When Ga<sub>2</sub>AuTa (P4/mmm, No. 123) is calculated with r2SCAN meta-GGA, the Debye temperature Θ<sub>D</sub> from the average sound velocity is 247.9 K.
We ran DFT (PBEsol) on Pt<sub>2</sub>Nb<sub>3</sub>Hf<sub>3</sub> (Pmm2, No. 25) and found that its Debye temperature Θ<sub>D</sub> from the average sound velocity is 321.3 K.
We ran DFT (PBEsol) on Ti<sub>2</sub>ZnTe<sub>4</sub> (C2/m, No. 12) and found that its Debye temperature Θ<sub>D</sub> from the average sound velocity is 230.3 K.
We ran r2SCAN meta-GGA on SrCaCuO2F2 (Cmcm) and found that its Debye temperature Θ<sub>D</sub> from the average sound velocity is 478.3 K.
When CoMnVGe (P4mm, No. 99) is calculated with r2SCAN meta-GGA, the Debye temperature Θ<sub>D</sub> from the average sound velocity is 500.5 K.
When AlGa<sub>4</sub>P<sub>3</sub>As<sub>2</sub> (Imm2, No. 44) is calculated with PET-OMAD-S (machine-learned potential), the Debye temperature Θ<sub>D</sub> from the average sound velocity is 371.6 K.
We ran r2SCAN meta-GGA on CsLi<sub>2</sub>AsI<sub>6</sub> (R-3, No. 148) and found that its Debye temperature Θ<sub>D</sub> from the average sound velocity is 114.5 K.
We ran DFT (PBEsol) on BaAg2 (P6/mmm) and found that its Debye temperature Θ<sub>D</sub> from the average sound velocity is 170.2 K.
When SnCdTe<sub>2</sub> (P4/mmm, No. 123) is calculated with DFT-LDA, the Debye temperature Θ<sub>D</sub> from the average sound velocity is 214.0 K.
When Mn5Pt4Au (P4/mmm) is calculated with r2SCAN meta-GGA (remark: not the ground state), the Debye temperature Θ<sub>D</sub> from the average sound velocity is 306.2 K.
We ran DFT (PBEsol) on Mg2AsBiO6 (R3) and found that its Debye temperature Θ<sub>D</sub> from the average sound velocity is 483.4 K.
We ran r2SCAN meta-GGA on ZnMg<sub>4</sub>SeTe<sub>4</sub> (Cm, No. 8) and found that its Debye temperature Θ<sub>D</sub> from the average sound velocity is 211.7 K.